Computed values

According to LAK, BaSrFeSbO$_6$ (F$\bar{4}$3m) has a largest spin moment on one atom of 4.164 μB.